Crystal  System  Functional  Remark  Al 2p3/2 CLS relative to the substrate component [eV]
pristine α-Al2O3(0001)  surface Al atom (bonded to 3 O, and to C of the adsorbate; 0.4 Å above the adsorbate-free surface's top heavy atom; one of 3 alike) beside intact adsorbed AlMe3, adsorbed at a surface density of 0.73 × 10¹⁴ per cm²  HSE06 ΔSCF on r²SCAN+rVV10 geometries  its lab check passed, but had no case like this; at best metastable, as a reacted form is lower  0.27